Computed values

| Crystal | Space group | Case | Theory | Surface energy [J/m2] |
|---|---|---|---|---|
| tetragonal PuPd2Si2(103) slab | I4/mmm | top layer Pd, then Si | DFT (r2SCAN) | 1.36 |